Simulation summary

pristine α-Al2O3(0001), ordered monolayer of the thiol C12H23F3S (R-SH → RS* + H*, R = 12,12,12-trifluorododecyl, H* on a surface anion); rev-vdW-DF2 (remark: this kind of calculation missed its lab check; at one density or more, includes a rearrangement of the surface; at one density or more, a surface atom has sunk, which raises the work function, and another form may be as low); most stable coverage by energy per molecule (among 2.56, 3.41 and 3.83): 3.41 molecules/nm²
clean Ru(0001) single-crystal surface, ordered monolayer of the alkyne C6H10 (R-C≡CH → RCC* + ½ H2, R = butyl); rev-vdW-DF2 (remark: this kind of calculation missed its lab check); most stable coverage by energy per molecule (among 3.97, 4.54 and 5.29): 3.97 molecules/nm²
bare (111) surface of Cu2O, ordered monolayer of the alcohol C8H18O (R-OH → RO* + H*, R = octyl, H* on a surface anion); BEEF-vdW on rev-vdW-DF2 geometries (remark: this kind of calculation missed its lab check; a non-stoichiometric surface may be more stable; at one density or more, not every molecule is bonded to the surface; at one density or more, protons moved, so the layer isn't quite the equation's product; at one density or more, includes a rearrangement of the surface); most favorable packing density by energy per molecule (3.23 or 4.84): 3.23 molecules/nm²
clean Mo(110) single-crystal surface, ordered monolayer of the thiol C10H5F17S (R-SH → RS* + ½ H2, R = 1H,1H,2H,2H-perfluorodecyl); optB88-vdW on rev-vdW-DF2 geometries (remark: this kind of calculation missed its lab check); most stable coverage by energy per molecule (among 2.38, 2.86 and 3.58): 2.86 molecules/nm²
bare monoclinic WO3(001), ordered monolayer of the thiol C11H22S (R-SH → RS* + H*, R = undec-10-enyl, H* on a surface anion); BEEF-vdW on rev-vdW-DF2 geometries (remark: this kind of calculation missed its lab check; at one density or more, protons moved, so the layer isn't quite the equation's product); most favorable packing density by energy per molecule (1.84 or 3.69): 1.84 molecules/nm²
bare Cu(100), ordered monolayer of the thiol C12H26S (R-SH → RS* + ½ H2, R = dodecyl); BEEF-vdW on rev-vdW-DF2 geometries (remark: this kind of calculation missed its lab check; without the metal adatoms that real thiolates bind); most stable coverage by energy per molecule (among 3.94, 4.51 and 5.26): 4.51 molecules/nm²
clean (-111) surface of monoclinic HfO2, ordered monolayer of the carboxylic acid C12H24O2 (R-COOH → RCOO* + H*, R = undecyl, H* on a surface anion); BEEF-vdW on rev-vdW-DF2 geometries (remark: this kind of calculation missed its lab check); most favorable packing density by energy per molecule (2.29 or 4.58): 2.29 molecules/nm²
clean (-111) surface of monoclinic ZrO2, ordered monolayer of the carboxylic acid C3H6O2 (R-COOH → RCOO* + H*, R = ethyl, H* on a surface anion); r2SCAN+rVV10 on rev-vdW-DF2 geometries (remark: this kind of calculation missed its lab check); most favorable packing density by energy per molecule (2.25 or 4.51): 2.25 molecules/nm²
α-cristobalite SiO2(101) with 4.9 single silanols per nm², ordered monolayer of the silanetriol C2H8O3Si (O-H* + R-Si(OH)3 → O-Si(OH)2R* + H2O, R = ethyl); r2SCAN+rVV10 on rev-vdW-DF2 geometries (remark: this kind of calculation missed its lab check; the silanes aren't cross-linked); most favorable packing density by energy per molecule (2.45 or 4.9): 2.45 molecules/nm²
(0001) surface of β-Si3N4 with OH and NH coverages of 6.0 and 6.0 nm⁻², ordered monolayer of the silanetriol C6H8O3Si (O-H* + R-Si(OH)3 → O-Si(OH)2R* + H2O, R = phenyl); BEEF-vdW on rev-vdW-DF2 geometries (remark: this kind of calculation missed its lab check; the silanes aren't cross-linked); most favorable packing density by energy per molecule (2 or 4): 2.00 molecules/nm²
bare W(110), ordered monolayer of the amine C8H19N (R-NH2 → RNH2*, R = octyl); r2SCAN+rVV10 on rev-vdW-DF2 geometries (remark: this kind of calculation missed its lab check); most stable coverage by energy per molecule (among 3.54, 4.04 and 4.72): 3.54 molecules/nm²
pristine anatase TiO2(101), ordered monolayer of the carboxylic acid C19H38O2 (R-COOH → RCOO* + H*, R = octadecyl, H* on a surface anion); optB88-vdW on rev-vdW-DF2 geometries (remark: this kind of calculation missed its lab check); most stable coverage by energy per molecule (among 2.58, 3.45 and 5.17): 3.45 molecules/nm²
bare (100) surface of TiN, ordered monolayer of the phosphonic acid C12H11O3P (R-PO(OH)2 → RPO3H* + ½ H2, R = biphenyl-4-yl); BEEF-vdW on rev-vdW-DF2 geometries (remark: this kind of calculation missed its lab check); most stable coverage by energy per molecule (among 3.2, 3.74 and 4.48): 3.20 molecules/nm²
clean Ag(111) single-crystal surface, ordered monolayer of the thiol C11H24S (R-SH → RS* + ½ H2, R = undecyl); optB88-vdW on rev-vdW-DF2 geometries (remark: this kind of calculation missed its lab check; without the metal adatoms that real thiolates bind); most stable coverage by energy per molecule (among 3.97, 4.63 and 5.56): 4.63 molecules/nm²
clean Au(111) single-crystal surface, ordered monolayer of the phosphonic acid C12H27O3P (R-PO(OH)2 → RPO3* + H2, R = dodecyl); optB88-vdW on rev-vdW-DF2 geometries (remark: this kind of calculation missed its lab check; without the herringbone reconstruction); most stable coverage by energy per molecule (among 3.43, 3.92 and 4.58): 3.92 molecules/nm²